At the r²SCAN+rVV10 level, C6H6AgClN4O4 (P-1) shows an energy above the ground-state hull of 611 meV atom⁻¹, a cohesive energy per atom of 4.36 eV atom⁻¹ and a ρ of 2.40 g cm⁻³. According to r²SCAN with spin–orbit coupling, GaSr2O3Br (P4/nmm) has a valence-band spin splitting of 0.00 meV, a linear spin-splitting coefficient for holes of 0.00 eV Å, a conduction-band spin splitting of 0.00 meV and a SOC-induced spin-splitting parameter α (conduction band) of 0.00 eV Å.